Calculated properties

compound; symmetry; system; theory; remark; result
alpha-Al2O3; R-3c; Y on Al's site next to Zr on Al's site, charge -1, spin 1, about C1 symmetry, nucleus: O with 3 Al at 1.82 to 2.06 Å and 1 Y at 2.23 Å, 3.34 Å from the atom with the most spin; HSE06; -; "principal ¹⁷O hyperfine value (smallest in size) -3.09 MHz; principal ¹⁷O hyperfine value (middle in size) -3.32 MHz; principal ¹⁷O hyperfine value (largest in size) -7.54 MHz; core-polarization part of the isotropic ¹⁷O hyperfine coupling 0.85 MHz"
ZrO2(-111) (monoclinic, clean surface); -; "C atom (bonded to N and 3 C; one of 2 alike) of intact adsorbed SiH2(NHtBu)2, at a coverage of 0.75/nm²"; r2SCAN ΔSCF on r2SCAN+rVV10 geometries; not checked against measurements; "core-level C 1s binding-energy shift (relative to C bonded to N and 3 C in gaseous SiH2(NHtBu)2) -0.38 eV; initial-state part of the C 1s shift (relative to C bonded to N and 3 C in gaseous SiH2(NHtBu)2) 0.70 eV; final-state (screening) part of the C 1s shift (relative to C bonded to N and 3 C in gaseous SiH2(NHtBu)2) -1.08 eV"
Ru(Me-amd)2(CO)2/NH3 thermal ALD process for Ru on Ru(10-15); -; doses: 10 Pa for 2 s then 100 Pa for 10 s, with 5 s purges, Me-amd: N,N'-dimethylacetamidinate; a mean-field microkinetic model on rev-vdW-DF2 (worse than guessing on published processes); "this model missed its lab check; every site acts as a step edge in the model; the precursor already loosens a ligand as it lands; the model has no sink for the precursor's carbon, so any that stays limits growth; by-products leave only because the model's crowding weakens their binding; self-limited growth, with solid C favoured; growth that counts as self-limited may still rise with the dose"; net Ru growth per cycle (400 °C) 0.49 atoms/nm²
the gas-phase dissociative ionization e⁻ + SeMe(OtBu) → Se(OtBu) + CH3⁺ + 2 e⁻; -; -; CCSD(T)//ωB97X-D3(BJ); not checked against measurements; thermochemical threshold energy at 0 K 12.32 eV